Simulation summary

[HSE06] ordered In₀.₅Ga₀.₅ in P4/mmm (remark: doubtful: it includes the strain energy of another functional's geometry): formation energy from the elements = 0.1 eV atom⁻¹
[MS2] IrGa₂ in Immm (remark: doubtful: it includes the strain energy of another functional's geometry): formation energy from the elements = -0.4 eV atom⁻¹
[PET-OMat-S (machine-learned potential)] Sc₂CoAg in P4/mmm (remark: doubtful: it relaxed to a cell whose proportions differ from the given one's by over 8%): formation energy from the elements = -0.3 eV atom⁻¹
[PET-OMat-S (machine-learned potential)] Ti₃ZnCu₂Ga₆ in C2/m: formation energy from the elements = -0.4 eV atom⁻¹
[PET-OMat-S+D3(BJ) (machine-learned potential)] ZrSiC2 in P3m1: formation energy from the elements = 0.0 eV atom⁻¹
[rev-vdW-DF2] Ba₃BN₃ in P4/mmm (remark: doubtful: it includes the strain energy of another functional's geometry): formation energy from the elements = -0.9 eV atom⁻¹
[rVV10] SbAsP₂ in Cm: formation energy from the elements = 0.1 eV atom⁻¹
[r²SCAN] Cd2OS in Pnma: formation energy from the elements = -0.9 eV atom⁻¹
[HSE06] V₅Fe in P4/mmm: formation energy from the elements = 0.1 eV atom⁻¹
[AM05] Pb₃SiO₆ in R3̄: formation energy from the elements = -1.4 eV atom⁻¹
[PBEsol] Cs₂AuBi in Cmcm: formation energy from the elements = -0.4 eV atom⁻¹
[PBEsol] Ca₃Zn in P6̄m2: formation energy from the elements = 0.0 eV atom⁻¹